Simulation summary

r²SCAN predicts that an O atom (bonded to 1 In and 2 Zn; 2.98 Å from the defect) at interstitial H (charge -1; as a hydroxyl; nearest metals Zn at 2.5 Å, Zn at 2.5 Å, Ga at 2.7 Å, In at 2.9 Å and Ga at 3.0 Å) in amorphous InGaZnO<sub>4</sub> (remark: not checked against measurements; a learned potential made the glass; it may ionize in a larger cell; metals trap two of the electrons, and in HSE06 such forms are almost never as stable as charge +1; without the cell's charged background, about 0.2 eV higher per unit of positive charge; with the core hole its sign may differ) has an initial-state oxygen 1s core-electron binding energy minus its mean value in the film without defects of -0.92 eV and a change in the atom's initial-state O 1s binding energy on introducing the defect of -0.26 eV.

r²SCAN gives an O atom (bonded to 3 In and 1 Zn; 3.76 Å from the defect) at an O vacancy holding one H (charge +1; as H on metal; the missing O was bonded to 2 In and 1 Ga; nearest metals Ga at 1.8 Å, In at 2.2 Å, In at 2.4 Å, Ga at 3.4 Å and Zn at 3.5 Å) in amorphous mixed oxide of indium, gallium and zinc in the atomic proportions 3:1:2 (remark: not checked against measurements; a learned potential made the glass; without the cell's charged background, about 0.2 eV higher per unit of positive charge; with the core hole its sign may differ) an initial-state oxygen 1s core-electron binding energy minus its mean value in the film without defects of 0.40 eV and a change in the atom's initial-state O 1s binding energy on introducing the defect of 0.02 eV.

r²SCAN gives an O atom (bonded to 1 Ga and 2 Zn; 3.30 Å from the defect) at an O vacancy (charge 0; the missing O was bonded to 2 In and 2 Zn; nearest metals In at 1.8 Å, In at 2.2 Å, Zn at 2.4 Å, Zn at 3.0 Å and Zn at 3.4 Å) in amorphous mixed oxide of indium, gallium and zinc in the atomic proportions 1:1:4 (remark: not checked against measurements; a learned potential made the glass; it may ionize in a larger cell; with the core hole its sign may differ) an initial-state oxygen 1s core-electron binding energy minus its mean value in the film without defects of -0.13 eV and a change in the atom's initial-state O 1s binding energy on introducing the defect of -0.01 eV.

r²SCAN gives an O atom (neighbours Zn at 1.96 Å (which has 4 O), In at 2.08 Å (5 O), In at 2.09 Å (6 O); 3.01 Å from the defect) at an O vacancy (charge 0; the missing O was bonded to 1 In and 2 Ga; nearest metals Ga at 1.6 Å, Ga at 1.6 Å, In at 2.7 Å, Ga at 3.2 Å and Zn at 3.3 Å) in amorphous In-Ga-Zn oxide (In:Ga:Zn = 2:1:2) (remark: not checked against measurements; a learned potential made the glass; with the core hole its sign may differ) an initial-state oxygen 1s core-electron binding energy minus its mean value in the film without defects of -0.32 eV and a change in the atom's initial-state O 1s binding energy on introducing the defect of -0.33 eV.

r²SCAN gives an O atom (neighbours Ga at 1.85 Å (which has 4 O), Ga at 1.89 Å (4 O), Zn at 1.98 Å (4 O)) in amorphous mixed oxide of indium, gallium and zinc in the atomic proportions 1:3:2 (defect-free, quenched sample 1) (remark: not checked against measurements; a learned potential made the glass) an initial-state oxygen 1s core-electron binding energy minus its mean value in the film without defects of 0.02 eV.

r²SCAN gives an O atom (bonded to 2 In, 1 Ga and 1 Zn; 3.49 Å from the defect) at an O vacancy (charge +2; the missing O was bonded to 3 In and 1 Zn; nearest metals In at 2.3 Å, In at 2.4 Å, In at 2.4 Å, Zn at 2.7 Å and Ga at 3.6 Å) in amorphous mixed oxide of indium, gallium and zinc in the atomic proportions 4:1:1 (remark: not checked against measurements; a learned potential made the glass; includes a lasting rearrangement of the glass; without the cell's charged background, about 0.2 eV higher per unit of positive charge; with the core hole its sign may differ) an initial-state oxygen 1s core-electron binding energy minus its mean value in the film without defects of 0.48 eV and a change in the atom's initial-state O 1s binding energy on introducing the defect of 0.12 eV.

r²SCAN gives an O atom (neighbours Zn at 1.87 Å (which has 4 O), In at 2.16 Å (6 O), In at 2.25 Å (5 O), In at 2.26 Å (5 O); 2.75 Å from the defect) at an O vacancy (charge +2; the missing O was bonded to 3 In and 1 Zn; nearest metals In at 2.2 Å, In at 2.2 Å, In at 2.4 Å, Zn at 2.9 Å and In at 3.6 Å) in amorphous mixed oxide of indium, gallium and zinc in the atomic proportions 2:1:1 (remark: not checked against measurements; a learned potential made the glass; includes a lasting rearrangement of the glass; without the cell's charged background, about 0.2 eV higher per unit of positive charge; with the core hole its sign may differ) an initial-state oxygen 1s core-electron binding energy minus its mean value in the film without defects of 0.79 eV and a change in the atom's initial-state O 1s binding energy on introducing the defect of 0.85 eV.